[PET-MAD-S 1.6 (machine-learned potential)] HfLa₂O₆Pb in R3̄, (0001) biaxial strain, ε = -1.5%: energy relative to the unstrained cell = 6.165 meV/atom, mean in-plane stress, positive in tension = -4.109 GPa
[DFT-LDA] GeSe (germanium selenide), 2D form, biaxially strained in plane by -3%: energy relative to the unstrained cell = 19.77 meV/atom, mean in-plane stress, positive in tension = -2.909 N/m
[PET-OMAD-S+D3(BJ) (machine-learned potential)] Sc2GaAl3N6 in Cm, +2% biaxial strain in the (100) plane, other dimensions held: energy relative to the unstrained cell = 12.84 meV/atom, mean in-plane stress, positive in tension = 10.64 GPa
[rev-vdW-DF2] ordered MoSe₀.₂₅Te₁.₇₅ in P3m1, (0001) biaxial strain, ε = +1.5% (remark: doubtful): energy relative to the unstrained cell = 5.083 meV/atom
[rigid-ion Morse (force field)] BaO₆SnSrZr in F4̄3m, (001) biaxial strain, ε = +0.8%: energy relative to the unstrained cell = 1.948 meV/atom, mean in-plane stress, positive in tension = 2.710 GPa
[GGA-PBE] O₅Sr₂W in Pnma, (001) biaxial strain, ε = +3%: energy relative to the unstrained cell = 8.552 meV/atom, mean in-plane stress, positive in tension = 2.785 GPa
[MACE-MPA-0 (machine-learned potential)] MoNbO₄, 2D form, biaxially strained in plane by +1.2%: energy relative to the unstrained cell = 5.839 meV/atom, mean in-plane stress, positive in tension = 2.931 N/m
[CHGNet 0.3.0 (machine-learned potential)] Ag₂PbO₂ (silver plumbite) in C2/c, (001) biaxial strain, ε = +3%: energy relative to the unstrained cell = 2.837 meV/atom, mean in-plane stress, positive in tension = 0.675 GPa
[GGA-PBEsol] Ag₇Cd in Cmmm, (010) biaxial strain, ε = +2% (remark: doubtful): energy relative to the unstrained cell = 4.277 meV/atom
[GGA-PBEsol] ordered Sc₀.₅In₀.₅N in R3̄m, ε_biax = +3% in the (101̄0) plane, all other strains zero (remark: doubtful): energy relative to the unstrained cell = 28.47 meV/atom
[MACE-MPA-0 (machine-learned potential)] Mn₂Sb₂Sc in P3̄m1, (0001) biaxial strain, ε = -2.4%: energy relative to the unstrained cell = 6.037 meV/atom, mean in-plane stress, positive in tension = -1.844 GPa
[MACE-MPA-0 (machine-learned potential)] Bi₃In₄P in Amm2, uniaxial [010] strain of +0.5%: energy relative to the unstrained cell = 0.053 meV/atom, uniaxial stress, positive in tension = 0.121 GPa